Relaxed structures from a DFT study of a Ge vacancy near the interface of pseudomorphic Ge on Si(001)

They can include metastable forms and reference structures, such as a clean host or a free molecule. Learned potentials proposed many of the starting structures, and made any amorphous part.

A periodic cell (Ge119Si120, charge -4), relaxed in r2SCAN:
239
Lattice="12.174 0 0 0 12.174 0 0 0 33.8162" pbc="T T T"
Ge 7.91 0.61 0.722
Ge 11.563 1.828 0.721
Ge 3.043 3.046 0.721
Ge 6.695 4.266 0.723
Ge 10.346 5.48 0.725
Ge 1.822 6.697 0.727
Ge 5.476 7.915 0.724
Ge 9.131 9.133 0.727
Ge 0.607 10.35 0.725
Ge 4.258 11.564 0.723
Ge 12.171 0.006 2.192
Ge 3.647 1.216 2.187
Ge 7.305 2.44 2.187
Ge 10.957 3.65 2.192
Ge 2.433 4.869 2.193
Ge 6.082 6.089 2.194
Ge 9.739 7.306 2.195
Ge 1.214 8.524 2.195
Ge 4.87 9.74 2.194
Ge 8.52 10.96 2.194
Ge 5.476 1.828 3.638
Ge 9.134 3.037 3.65
Ge 1.82 0.62 3.651
Ge 0.608 4.261 3.654
Ge 4.255 5.484 3.655
Ge 7.911 6.698 3.651
Ge 11.564 7.915 3.658
Ge 3.042 9.132 3.652
Ge 6.698 10.346 3.655
Ge 10.347 11.569 3.655
Ge 6.089 0.009 5.103
Ge 9.733 1.214 5.125
Ge 1.222 2.442 5.126
Ge 4.865 3.647 5.104
Ge 8.525 4.863 5.102
Ge 0 6.085 5.117
Ge 3.653 7.312 5.12
Ge 7.301 8.517 5.12
Ge 10.958 9.744 5.119
Ge 2.429 10.966 5.103
Ge 7.906 0.591 6.589
Ge 11.565 1.827 6.583
Ge 3.049 3.065 6.592
Ge 6.7 4.242 6.552
Ge 10.344 5.477 6.575
Ge 1.823 6.703 6.583
Ge 5.478 7.914 6.59
Ge 9.134 9.126 6.582
Ge 0.615 10.35 6.58
Ge 4.255 11.586 6.552
Ge 3.652 1.224 8.038
Ge 7.303 2.429 8.038
Ge 10.97 3.662 8.044
Ge 6.106 6.054 8.013
Ge 9.735 7.296 8.046
Ge 4.849 9.773 8.014
Ge 12.161 12.167 8.045
Ge 2.478 4.907 8.064
Ge 1.229 8.531 8.053
Ge 8.482 10.925 8.06
Ge 1.822 0.598 9.5
Ge 5.477 1.827 9.511
Ge 9.135 3.055 9.499
Ge 0.639 4.285 9.502
Ge 4.298 5.573 9.545
Ge 7.887 6.731 9.505
Ge 11.566 7.915 9.505
Ge 3.08 9.088 9.517
Ge 6.662 10.262 9.536
Ge 10.319 11.544 9.502
Ge 8.542 4.894 10.946
Ge 2.414 10.93 10.947
Ge 6.026 12.129 10.949
Ge 9.716 1.211 10.951
Ge 1.24 2.442 10.95
Ge 4.931 3.698 10.95
Ge 0.149 6.143 10.973
Ge 6.839 8.317 11.045
Ge 10.807 9.685 10.972
Ge 4.139 7.512 11.073
Ge 7.868 0.6 12.401
Ge 11.565 1.826 12.395
Ge 3.087 3.055 12.4
Ge 10.417 5.521 12.388
Ge 2.08 6.788 12.388
Ge 8.876 9.042 12.382
Ge 0.541 10.303 12.392
Ge 6.7 4.405 12.477
Ge 4.257 11.424 12.474
Ge 5.995 6.504 13.616
Ge 4.946 9.325 13.622
Ge 3.667 1.179 13.824
Ge 7.291 2.474 13.826
Ge 10.975 3.671 13.844
Ge 12.154 12.155 13.845
Ge 2.518 4.906 13.857
Ge 9.686 7.296 13.864
Ge 1.263 8.526 13.87
Ge 8.44 10.919 13.854
Ge 6.558 10.289 15.245
Ge 1.828 0.603 15.291
Ge 5.479 1.827 15.302
Ge 9.13 3.048 15.294
Ge 0.648 4.285 15.282
Ge 4.398 5.537 15.251
Ge 7.814 6.642 15.268
Ge 11.56 7.914 15.276
Ge 3.135 9.18 15.275
Ge 10.309 11.539 15.284
Ge 9.731 1.208 16.748
Ge 1.225 2.442 16.747
Ge 4.879 3.68 16.741
Ge 3.649 7.308 16.735
Ge 7.304 8.515 16.731
Ge 6.077 12.143 16.738
Ge 8.514 4.874 16.76
Ge 12.17 6.093 16.753
Ge 10.956 9.732 16.758
Ge 2.439 10.952 16.761
Si 11.565 1.825 18.147
Si 3.056 3.053 18.15
Si 5.479 7.911 18.148
Si 7.9 0.598 18.151
Si 6.698 4.249 18.17
Si 10.345 5.474 18.158
Si 1.833 6.701 18.152
Si 9.118 9.127 18.151
Si 0.61 10.351 18.161
Si 4.258 11.575 18.167
Si 12.171 0.001 19.513
Si 3.653 1.226 19.518
Si 7.304 2.423 19.518
Si 10.958 3.648 19.513
Si 2.432 4.871 19.51
Si 6.087 6.088 19.511
Si 9.738 7.304 19.511
Si 1.217 8.521 19.513
Si 4.869 9.736 19.51
Si 8.522 10.953 19.512
Si 1.825 0.61 20.876
Si 5.478 1.826 20.884
Si 9.13 3.039 20.877
Si 0.611 4.256 20.876
Si 4.261 5.478 20.874
Si 7.912 6.694 20.876
Si 11.564 7.913 20.875
Si 3.045 9.13 20.876
Si 6.694 10.348 20.875
Si 10.345 11.569 20.878
Si 9.738 1.217 22.244
Si 1.217 2.433 22.243
Si 4.869 3.654 22.241
Si 8.522 4.868 22.239
Si -0.001 6.085 22.236
Si 3.651 7.303 22.239
Si 7.304 8.521 22.238
Si 10.956 9.74 22.238
Si 2.433 10.956 22.238
Si 6.086 12.171 22.243
Si 7.911 0.61 23.604
Si 11.565 1.825 23.604
Si 3.044 3.043 23.603
Si 6.696 4.262 23.602
Si 10.348 5.478 23.6
Si 1.825 6.695 23.6
Si 5.478 7.913 23.6
Si 9.129 9.132 23.6
Si 0.608 10.348 23.601
Si 4.258 11.565 23.602
Si 3.652 1.216 24.965
Si 7.302 2.435 24.964
Si 10.955 3.652 24.964
Si 2.433 4.87 24.964
Si 6.087 6.088 24.964
Si 9.739 7.304 24.961
Si 1.216 8.521 24.963
Si 4.867 9.738 24.963
Si 8.521 10.956 24.964
Si -0.001 12.173 24.964
Si 1.825 0.609 26.328
Si 5.477 1.827 26.329
Si 9.129 3.044 26.327
Si 0.608 4.262 26.327
Si 4.26 5.479 26.327
Si 7.913 6.697 26.326
Si 11.564 7.914 26.326
Si 3.042 9.13 26.327
Si 6.694 10.348 26.326
Si 10.347 11.566 26.328
Si 6.086 -0.001 27.69
Si 9.738 1.218 27.688
Si 1.216 2.435 27.688
Si 4.867 3.653 27.69
Si 8.52 4.87 27.689
Si 12.172 6.087 27.688
Si 3.651 7.304 27.689
Si 7.303 8.522 27.688
Si 10.955 9.739 27.689
Si 2.433 10.956 27.689
Si 11.563 1.827 29.05
Si 10.346 5.48 29.05
Si 1.824 6.697 29.05
Si 5.477 7.914 29.05
Si 0.607 10.349 29.05
Si 7.912 0.609 29.05
Si 3.041 3.045 29.05
Si 6.694 4.263 29.051
Si 9.129 9.132 29.05
Si 4.26 11.565 29.051
Si 12.172 0.001 30.414
Si 3.65 1.218 30.413
Si 7.302 2.436 30.413
Si 10.954 3.653 30.414
Si 2.432 4.871 30.415
Si 6.085 6.089 30.415
Si 9.738 7.306 30.414
Si 1.214 8.522 30.414
Si 4.868 9.739 30.414
Si 8.52 10.957 30.415
Si 1.825 0.609 31.778
Si 5.476 1.828 31.777
Si 9.128 3.046 31.778
Si 0.606 4.263 31.778
Si 4.258 5.481 31.779
Si 7.912 6.699 31.778
Si 11.563 7.915 31.78
Si 3.041 9.13 31.777
Si 6.694 10.349 31.779
Si 10.346 11.567 31.778
Si 6.084 0.001 33.133
Si 9.736 1.22 33.132
Si 1.216 2.435 33.132
Si 4.869 3.654 33.133
Si 8.52 4.873 33.133
Si 12.172 6.088 33.134
Si 3.648 7.305 33.136
Si 7.304 8.523 33.136
Si 10.955 9.741 33.135
Si 2.432 10.956 33.132

A periodic cell (Ge119Si120, charge -3, net moment 1 μB), relaxed in r2SCAN:
239
Lattice="12.174 0 0 0 12.174 0 0 0 33.8162" pbc="T T T"
Ge 7.911 0.61 0.722
Ge 11.563 1.827 0.718
Ge 3.043 3.044 0.721
Ge 6.695 4.264 0.724
Ge 10.347 5.48 0.722
Ge 1.824 6.696 0.725
Ge 5.477 7.914 0.726
Ge 9.129 9.133 0.725
Ge 0.607 10.348 0.722
Ge 4.258 11.564 0.724
Ge 12.17 0.003 2.186
Ge 3.648 1.217 2.188
Ge 7.305 2.438 2.188
Ge 10.957 3.651 2.186
Ge 2.433 4.869 2.191
Ge 6.084 6.088 2.193
Ge 9.736 7.305 2.19
Ge 1.217 8.523 2.19
Ge 4.869 9.741 2.193
Ge 8.52 10.96 2.192
Ge 1.818 0.614 3.647
Ge 5.477 1.827 3.642
Ge 9.135 3.04 3.647
Ge 0.606 4.259 3.649
Ge 11.563 7.914 3.647
Ge 10.348 11.569 3.649
Ge 4.256 5.482 3.653
Ge 7.913 6.696 3.651
Ge 3.041 9.132 3.651
Ge 6.697 10.347 3.652
Ge 6.088 0.006 5.106
Ge 9.739 1.218 5.118
Ge 1.215 2.436 5.118
Ge 4.865 3.648 5.106
Ge 8.524 4.862 5.106
Ge 12.167 6.085 5.107
Ge 3.653 7.31 5.117
Ge 7.301 8.518 5.116
Ge 10.962 9.743 5.109
Ge 2.43 10.965 5.106
Ge 7.912 0.6 6.578
Ge 11.564 1.827 6.585
Ge 3.042 3.053 6.579
Ge 6.696 4.251 6.559
Ge 10.343 5.481 6.575
Ge 1.815 6.699 6.568
Ge 5.478 7.914 6.584
Ge 9.139 9.129 6.568
Ge 0.613 10.346 6.577
Ge 4.258 11.576 6.559
Ge 3.654 1.222 8.035
Ge 7.301 2.431 8.036
Ge 10.958 3.661 8.046
Ge 2.454 4.89 8.038
Ge 6.098 6.065 8.024
Ge 9.728 7.304 8.04
Ge 1.23 8.523 8.043
Ge 4.857 9.762 8.024
Ge 8.502 10.938 8.038
Ge 12.171 12.166 8.046
Ge 1.837 0.583 9.502
Ge 5.477 1.826 9.51
Ge 9.119 3.069 9.502
Ge 0.628 4.273 9.497
Ge 4.259 5.556 9.511
Ge 7.876 6.778 9.506
Ge 11.564 7.914 9.494
Ge 3.083 9.046 9.51
Ge 6.697 10.271 9.51
Ge 10.327 11.554 9.497
Ge 9.716 1.224 10.947
Ge 1.239 2.429 10.947
Ge 4.898 3.699 10.936
Ge 8.521 4.931 10.935
Ge 2.434 10.895 10.935
Ge 6.059 12.127 10.935
Ge 0.106 6.126 10.967
Ge 10.848 9.701 10.967
Ge 4.098 7.445 11.073
Ge 6.863 8.38 11.066
Ge 7.864 0.65 12.401
Ge 11.565 1.826 12.393
Ge 3.091 3.004 12.4
Ge 6.652 4.48 12.433
Ge 10.386 5.527 12.387
Ge 2.038 6.74 12.356
Ge 8.915 9.088 12.354
Ge 0.57 10.298 12.389
Ge 4.304 11.348 12.432
Ge 5.942 6.534 13.719
Ge 5.009 9.295 13.723
Ge 3.692 1.108 13.82
Ge 7.265 2.545 13.82
Ge 10.962 3.674 13.839
Ge 2.494 4.87 13.85
Ge 8.463 10.956 13.849
Ge 12.167 12.152 13.839
Ge 9.691 7.332 13.852
Ge 1.262 8.492 13.855
Ge 1.838 0.588 15.287
Ge 5.478 1.826 15.29
Ge 9.119 3.063 15.288
Ge 0.633 4.272 15.282
Ge 4.339 5.518 15.279
Ge 7.834 6.692 15.275
Ge 11.563 7.914 15.276
Ge 3.119 9.131 15.278
Ge 6.618 10.309 15.278
Ge 10.324 11.553 15.284
Ge 9.729 1.22 16.743
Ge 1.227 2.432 16.742
Ge 4.871 3.664 16.748
Ge 6.085 12.161 16.747
Ge 8.503 4.888 16.752
Ge 12.167 6.089 16.753
Ge 3.631 7.293 16.77
Ge 7.324 8.532 16.768
Ge 10.961 9.736 16.756
Ge 2.452 10.938 16.752
Si 11.565 1.825 18.144
Si 7.91 0.603 18.156
Si 3.046 3.049 18.155
Si 6.695 4.253 18.165
Si 10.339 5.479 18.155
Si 1.814 6.695 18.173
Si 5.479 7.912 18.155
Si 9.14 9.133 18.173
Si 0.617 10.346 18.157
Si 4.262 11.572 18.164
Si 0.001 0.001 19.509
Si 3.652 1.223 19.517
Si 7.305 2.428 19.518
Si 10.955 3.65 19.509
Si 2.427 4.866 19.52
Si 6.085 6.087 19.515
Si 9.744 7.303 19.523
Si 1.212 8.523 19.524
Si 4.872 9.738 19.515
Si 8.529 10.96 19.522
Si 1.825 0.611 20.877
Si 5.478 1.826 20.882
Si 9.132 3.041 20.878
Si 0.604 4.255 20.881
Si 4.259 5.477 20.878
Si 7.913 6.693 20.879
Si 11.565 7.913 20.888
Si 3.045 9.132 20.879
Si 6.697 10.349 20.878
Si 10.353 11.571 20.883
Si 6.087 -0.001 22.243
Si 9.741 1.219 22.245
Si 1.215 2.432 22.245
Si 4.869 3.653 22.242
Si 8.524 4.868 22.241
Si 0.001 6.084 22.244
Si 3.651 7.304 22.241
Si 7.305 8.522 22.24
Si 10.956 9.742 22.245
Si 2.433 10.958 22.24
Si 7.913 0.61 23.604
Si 11.565 1.826 23.608
Si 3.043 3.044 23.604
Si 6.696 4.261 23.603
Si 10.348 5.478 23.604
Si 1.827 6.695 23.604
Si 5.478 7.913 23.602
Si 9.129 9.133 23.604
Si 0.609 10.349 23.605
Si 4.259 11.566 23.603
Si -0.001 -0.001 24.968
Si 3.651 1.217 24.966
Si 7.303 2.435 24.966
Si 10.956 3.653 24.968
Si 2.435 4.869 24.966
Si 6.087 6.088 24.964
Si 9.738 7.305 24.965
Si 1.217 8.521 24.966
Si 4.868 9.739 24.964
Si 8.52 10.957 24.967
Si 1.826 0.61 26.329
Si 5.477 1.827 26.329
Si 9.129 3.044 26.329
Si 0.609 4.262 26.329
Si 4.261 5.479 26.328
Si 7.913 6.697 26.328
Si 11.564 7.914 26.328
Si 3.043 9.131 26.328
Si 6.693 10.349 26.327
Si 10.347 11.566 26.329
Si 6.085 0 27.69
Si 9.738 1.218 27.69
Si 1.216 2.436 27.69
Si 4.869 3.653 27.69
Si 8.52 4.87 27.69
Si -0.001 6.088 27.69
Si 3.651 7.305 27.689
Si 7.303 8.522 27.689
Si 10.955 9.739 27.69
Si 2.434 10.957 27.69
Si 7.912 0.609 29.051
Si 11.564 1.827 29.051
Si 3.042 3.045 29.051
Si 6.694 4.262 29.052
Si 10.347 5.48 29.051
Si 1.825 6.697 29.051
Si 5.477 7.914 29.051
Si 9.129 9.131 29.051
Si 0.607 10.349 29.051
Si 4.26 11.566 29.052
Si 12.172 0.001 30.413
Si 3.651 1.218 30.414
Si 7.302 2.436 30.413
Si 10.955 3.653 30.414
Si 2.434 4.871 30.414
Si 6.085 6.088 30.414
Si 9.737 7.305 30.414
Si 1.216 8.523 30.414
Si 4.868 9.739 30.414
Si 8.519 10.957 30.414
Si 1.825 0.609 31.777
Si 5.477 1.827 31.777
Si 9.128 3.046 31.777
Si 0.607 4.263 31.776
Si 4.26 5.48 31.778
Si 7.912 6.698 31.778
Si 11.563 7.914 31.777
Si 3.042 9.13 31.778
Si 6.693 10.349 31.778
Si 10.346 11.566 31.776
Si 6.084 0.001 33.134
Si 9.736 1.219 33.131
Si 1.217 2.435 33.131
Si 4.869 3.653 33.134
Si 8.52 4.872 33.133
Si 12.173 6.088 33.133
Si 3.65 7.305 33.136
Si 7.303 8.523 33.136
Si 10.954 9.74 33.133
Si 2.433 10.956 33.133

A periodic cell (Ge119Si120, charge -2), relaxed in r2SCAN:
239
Lattice="12.174 0 0 0 12.174 0 0 0 33.8162" pbc="T T T"
Ge 7.914 0.607 0.723
Ge 11.563 1.827 0.717
Ge 3.042 3.045 0.723
Ge 6.694 4.265 0.721
Ge 10.349 5.478 0.727
Ge 1.822 6.695 0.724
Ge 5.478 7.913 0.727
Ge 9.13 9.133 0.724
Ge 0.608 10.349 0.726
Ge 4.258 11.563 0.721
Ge 12.17 0.006 2.187
Ge 3.649 1.215 2.183
Ge 7.306 2.438 2.182
Ge 10.959 3.648 2.189
Ge 2.43 4.87 2.192
Ge 6.086 6.086 2.193
Ge 9.738 7.306 2.19
Ge 1.217 8.521 2.191
Ge 4.869 9.741 2.191
Ge 8.524 10.958 2.194
Ge 1.819 0.62 3.644
Ge 5.478 1.826 3.633
Ge 9.134 3.034 3.645
Ge 0.606 4.259 3.656
Ge 4.255 5.482 3.651
Ge 7.915 6.695 3.651
Ge 11.564 7.914 3.652
Ge 3.042 9.131 3.65
Ge 6.697 10.346 3.651
Ge 10.351 11.567 3.655
Ge 6.091 0.01 5.099
Ge 9.734 1.213 5.123
Ge 1.221 2.439 5.125
Ge 4.863 3.643 5.097
Ge 8.529 4.859 5.101
Ge 12.165 6.087 5.117
Ge 3.655 7.31 5.117
Ge 7.3 8.518 5.115
Ge 10.964 9.74 5.119
Ge 2.425 10.967 5.098
Ge 6.701 4.234 6.542
Ge 4.252 11.593 6.541
Ge 7.907 0.592 6.585
Ge 11.564 1.827 6.582
Ge 3.05 3.061 6.585
Ge 10.338 5.477 6.582
Ge 1.82 6.703 6.575
Ge 5.479 7.913 6.587
Ge 9.134 9.125 6.575
Ge 0.618 10.35 6.583
Ge 3.651 1.225 8.036
Ge 7.304 2.427 8.035
Ge 10.971 3.661 8.046
Ge 6.109 6.046 8.001
Ge 4.845 9.78 8
Ge 12.158 12.166 8.046
Ge 2.468 4.902 8.05
Ge 9.724 7.303 8.05
Ge 1.231 8.524 8.052
Ge 8.486 10.925 8.051
Ge 1.821 0.597 9.498
Ge 5.478 1.826 9.509
Ge 9.133 3.056 9.498
Ge 0.641 4.281 9.503
Ge 4.298 5.552 9.521
Ge 7.873 6.726 9.511
Ge 11.564 7.913 9.503
Ge 3.083 9.101 9.511
Ge 6.655 10.276 9.521
Ge 10.314 11.545 9.502
Ge 4.933 3.696 10.949
Ge 6.023 12.132 10.949
Ge 9.713 1.213 10.951
Ge 1.243 2.441 10.952
Ge 8.551 4.897 10.951
Ge 0.163 6.148 10.968
Ge 4.145 7.493 11.026
Ge 6.813 8.335 11.024
Ge 10.793 9.679 10.968
Ge 2.405 10.93 10.95
Ge 7.863 0.606 12.401
Ge 11.565 1.827 12.395
Ge 3.092 3.048 12.402
Ge 10.428 5.526 12.392
Ge 2.104 6.788 12.385
Ge 8.852 9.04 12.386
Ge 0.528 10.301 12.392
Ge 6.7 4.414 12.475
Ge 4.257 11.414 12.474
Ge 5.989 6.503 13.64
Ge 4.963 9.326 13.643
Ge 3.671 1.171 13.827
Ge 7.286 2.482 13.827
Ge 10.977 3.671 13.845
Ge 12.152 12.155 13.845
Ge 2.522 4.902 13.86
Ge 9.682 7.299 13.864
Ge 1.274 8.528 13.864
Ge 8.433 10.926 13.859
Ge 1.828 0.601 15.292
Ge 5.478 1.827 15.305
Ge 9.128 3.051 15.293
Ge 0.647 4.286 15.284
Ge 4.394 5.529 15.264
Ge 7.816 6.649 15.278
Ge 11.565 7.914 15.27
Ge 3.137 9.18 15.281
Ge 6.562 10.298 15.264
Ge 10.308 11.541 15.284
Ge 9.729 1.21 16.747
Ge 1.227 2.442 16.746
Ge 4.876 3.675 16.749
Ge 3.649 7.307 16.74
Ge 7.307 8.52 16.741
Ge 6.079 12.151 16.748
Ge 8.513 4.874 16.763
Ge 12.168 6.095 16.754
Ge 10.962 9.732 16.754
Ge 2.44 10.954 16.765
Si 11.565 1.826 18.146
Si 7.902 0.6 18.156
Si 3.052 3.052 18.155
Si 6.698 4.249 18.172
Si 10.344 5.476 18.161
Si 1.83 6.701 18.153
Si 5.478 7.913 18.152
Si 9.126 9.126 18.153
Si 0.61 10.352 18.163
Si 4.258 11.578 18.172
Si 12.17 0.003 19.515
Si 3.652 1.227 19.523
Si 7.303 2.425 19.524
Si 10.958 3.65 19.514
Si 2.43 4.873 19.514
Si 6.087 6.089 19.514
Si 9.738 7.305 19.516
Si 1.217 8.522 19.515
Si 4.868 9.738 19.515
Si 8.525 10.954 19.514
Si 1.824 0.611 20.879
Si 5.477 1.826 20.888
Si 9.131 3.041 20.878
Si 0.609 4.258 20.88
Si 4.26 5.479 20.876
Si 7.912 6.695 20.879
Si 11.565 7.913 20.878
Si 3.043 9.132 20.879
Si 6.695 10.348 20.876
Si 10.345 11.57 20.881
Si 9.737 1.219 22.245
Si 1.217 2.434 22.244
Si 4.868 3.655 22.244
Si 8.524 4.869 22.24
Si 12.172 6.086 22.24
Si 3.652 7.304 22.239
Si 7.303 8.523 22.24
Si 10.957 9.741 22.24
Si 2.431 10.957 22.24
Si 6.087 12.171 22.244
Si 7.911 0.61 23.607
Si 11.564 1.826 23.605
Si 3.043 3.044 23.606
Si 6.696 4.262 23.602
Si 10.348 5.478 23.604
Si 1.826 6.695 23.601
Si 5.477 7.914 23.602
Si 9.13 9.132 23.601
Si 0.607 10.349 23.604
Si 4.258 11.564 23.603
Si 12.172 0 24.967
Si 3.652 1.217 24.966
Si 7.302 2.436 24.967
Si 10.956 3.653 24.967
Si 2.433 4.87 24.966
Si 6.088 6.088 24.965
Si 9.738 7.306 24.964
Si 1.217 8.521 24.965
Si 4.867 9.739 24.965
Si 8.522 10.957 24.966
Si 1.825 0.609 26.328
Si 5.477 1.827 26.329
Si 9.129 3.044 26.327
Si 0.608 4.262 26.329
Si 4.26 5.479 26.326
Si 7.913 6.697 26.327
Si 11.564 7.914 26.326
Si 3.042 9.13 26.328
Si 6.694 10.348 26.326
Si 10.347 11.565 26.329
Si 6.086 0 27.69
Si 9.737 1.218 27.69
Si 1.217 2.435 27.69
Si 4.868 3.653 27.69
Si 8.521 4.871 27.69
Si 12.172 6.088 27.689
Si 3.652 7.304 27.69
Si 7.303 8.523 27.689
Si 10.957 9.739 27.69
Si 2.433 10.956 27.689
Si 7.912 0.609 29.052
Si 11.564 1.827 29.051
Si 3.043 3.044 29.052
Si 6.694 4.263 29.051
Si 10.347 5.48 29.052
Si 1.824 6.696 29.05
Si 5.478 7.914 29.052
Si 9.129 9.131 29.05
Si 0.609 10.348 29.052
Si 4.26 11.565 29.051
Si -0.001 0 30.412
Si 3.652 1.217 30.414
Si 7.302 2.436 30.413
Si 10.955 3.653 30.413
Si 2.433 4.871 30.413
Si 6.087 6.088 30.415
Si 9.738 7.306 30.413
Si 1.217 8.521 30.414
Si 4.868 9.739 30.414
Si 8.521 10.957 30.413
Si 1.825 0.608 31.776
Si 5.477 1.827 31.777
Si 9.128 3.045 31.775
Si 0.608 4.261 31.776
Si 4.259 5.48 31.776
Si 7.913 6.698 31.778
Si 11.563 7.914 31.777
Si 3.042 9.129 31.777
Si 6.694 10.348 31.776
Si 10.348 11.565 31.775
Si 6.087 0 33.134
Si 9.737 1.218 33.13
Si 1.217 2.435 33.132
Si 4.867 3.654 33.133
Si 8.522 4.872 33.135
Si 12.172 6.087 33.133
Si 3.651 7.304 33.137
Si 7.303 8.523 33.136
Si 10.956 9.74 33.135
Si 2.432 10.955 33.133
